A neutral Ga vacancy (site 1 of 2) in Ba2Ga3Si (space group Fmmm) (24-atom cell, from the pure elements) was studied in DFT (LDA) (remark: doubtful: it includes the strain energy of another functional's geometry), where its defect formation energy equals 1.94 eV.